Computed values

Formula & Space group & Functional & Remark & Formation energy [eV/atom] \\
\hline
cubic AgCu & Pm-3m, cubic & RPA@r²SCAN & - & 0.10 \\
monoclinic Li$_2$ZrSe$_3$ & C2/m, monoclinic & LDA & doubtful: it includes the strain energy of another functional's geometry & -1.35 \\
L12 PtNi$_3$ & - & PET-OMat-S (machine-learned potential) & - & -0.07 \\
Pt5Sn & C2/m & AM05 & - & -0.22 \\
cubic dizirconium carbide & Fd-3m, cubic & HSE & doubtful: it includes the strain energy of another functional's geometry & -0.79 \\
orthorhombic Rb$_3$AuBr$_2$ & Immm, orthorhombic & PET-OMAD-S (machine-learned potential) & - & -1.23 \\
rhombohedral SrAg & R-3m, rhombohedral & PET-MAD-S 1.6 (machine-learned potential) & - & -0.22 \\
Ag2CdPbSe2Te2 & Fmm2 & PBEsol+D3(BJ) & doubtful: it includes the strain energy of another functional's geometry & -0.01 \\
monoclinic Cs$_4$Pt$_2$S$_2$TeSe & Cm, monoclinic & HSE & - & -1.01 \\
tetragonal B$_4$P$_2$AsSb & P-4m2, tetragonal & TM & - & -0.03 \\
rhombohedral ZnSiN$_2$ (zinc silicon nitride) & R3m, rhombohedral & SevenNet-l3i5+D3(BJ) (machine-learned potential) & - & -0.62 \\
tetragonal BaSrGa$_2$Sn$_2$ & P4mm, tetragonal & r²SCAN & - & -0.43 \\
trigonal HgZn$_4$Te$_5$ & P3m1, trigonal & r²SCAN+rVV10 & - & -0.43 \\
SrCu2S2 & I4/mmm & optPBE-vdW & - & -1.02 \\
rhombohedral Ag$_2$Ga$_2$SSe$_3$ & R3m, rhombohedral & MACE-MPA-0 (machine-learned potential) & doubtful: it includes the strain energy of another functional's geometry & -0.08 \\
trigonal Ga$_5$AlAs$_2$Sb$_4$ & P3m1, trigonal & HSE & doubtful: it includes the strain energy of another functional's geometry & -0.29 \\
orthorhombic In$_2$Ga$_3$AlP$_6$ & Pmm2, orthorhombic & PET-MAD-S 1.6 (machine-learned potential) & - & -0.49 \\
trigonal Mg$_3$Zn$_3$S$_5$Se & P3m1, trigonal & PET-OMAD-S (machine-learned potential) & - & -1.08 \\
rhombohedral Ti$_3$Mo$_3$IrCu & R3, rhombohedral & LDA & doubtful: it includes the strain energy of another functional's geometry & -0.26 \\
monoclinic Pb$_5$S$_3$Se$_2$ & C2/m, monoclinic & PET-OMAD-S (machine-learned potential) & - & -0.54 \\
orthorhombic TiWPtAl$_3$ & Amm2, orthorhombic & HSE & - & -0.55 \\
CaCd3F4Cl4 & Pm & HSE06+D3(BJ) & - & -2.21 \\
tetragonal Ti$_3$RuCu$_4$ & P4/mmm, tetragonal & r²SCAN+D3(BJ)-ATM & - & -0.29 \\
monoclinic Ca$_6$S$_5$Te & C2/m, monoclinic & r²SCAN & - & -2.35 \\